We ran r²SCAN+rVV10 on kyawthuite (BiSbO₄) (C2/c, no. 15) and found that its ρ_calc is 8.48 g cm⁻³, its decomposition energy (negative if stable) is -81 meV atom⁻¹ and its cohesive energy (E_coh) is 4.38 eV/atom.

When RaO (P6₃/mmc, no. 194) is calculated with r2SCAN, the shear modulus of elasticity is 26 GPa and the E-modulus is 69 GPa.

We ran HSE06 on NaZnMoO₄(OH) (Pnma, no. 62) and found that its theoretical minimum direct energy gap is 4.83 eV and its theoretical fundamental gap including spin–orbit effects is 4.62 eV.

We ran r²SCAN+rVV10 on HgIn₂Te₄(001) surface (P4̄2m, no. 111) and found that its surface energy per unit area is 0.30 J/m2.

When TaNbMoSi₆ (P3₁12, no. 151) is calculated with r2SCAN, the formation energy from the elements is -0.45 eV/atom.

We ran HSE06 on Ba₂MgC₆O₆N₆ (R3̄, no. 148) and found that its formation energy from the elements is -1.25 eV/atom.

We ran r²SCAN+rVV10 on Cd₃Si₆As₈ (P4₃32, no. 212) and found that its magnetic moment per atom is 0.00 μB/atom.

We ran r2SCAN on CuSi₂BAs₄(100) surface (I4̄, no. 82) and found that its surface energy per unit area is 1.06 J/m2.

When Ga2OF4 (P21/c) is calculated with r2SCAN, the magnetic moment per atom is 0.00 μB/atom.

When ThReCo(101) surface (Imma, no. 74) is calculated with r2SCAN, the work function φ is 2.68 eV.

We ran r2SCAN on TlInF₆ (R3̄, no. 148) and found that its r2SCAN high-frequency relative permittivity is 2.50.

We ran r2SCAN on the (010) surface of Ca3As2O6 (P21/c) and found that its ionisation energy is 5.66 eV.

When Zr2NbTe7 (I4/mmm) (carriers: electrons) is calculated with HSE06, the effective mass m* of electrons along the axis of smallest mass from the HSE06 hybrid functional is 0.34 mₑ, the HSE06 electron effective mass along the heaviest direction is 1.13 mₑ, the assured HSE06 electron DOS effective mass is 0.39 mₑ, the electron complexity factor (HSE06) is 3.6, the assured electron Fermi-surface complexity factor Nv*K* at the HSE06 level is 0.9 and the smallest HSE06 direct gap between the first and second conduction bands near the band edge is 0.64 eV.

When In₃SnO₆ (Ia3̄, no. 206) is calculated with r²SCAN+rVV10, the photon-energy span of the optically clear window above the lowest-lying plasmon mode is 3.03 eV, the width of the hyperbolic energy window is 0.00 eV, the chroma in the L*a*b* color space is 25, the CIE 1976 lightness (L*) is 14, the CIE a* is 15 and the CIELAB yellow-blue coordinate b* is -20.

When ZnBeS₂ (P4̄m2, no. 115) is calculated with r2SCAN, the ρ_calc is 3.40 g cm⁻³, the decomposition energy (negative if stable) is 32 meV atom⁻¹ and the cohesive energy (E_coh) is 3.86 eV/atom.

We ran r2SCAN on Ni₂PdP (Cmcm, no. 63) and found that its shear modulus of elasticity is 68 GPa and its E-modulus is 183 GPa.